PBE predicts that trigonal HfSi2Ge3 (P3m1) has an energy of formation of 0.23 eV/atom.